First-principles data

According to r2SCAN meta-GGA, ZrNb<sub>3</sub>Al<sub>2</sub>C<sub>2</sub> in P3m1 has a total magnetic moment per atom of 0.00 μ_B/atom.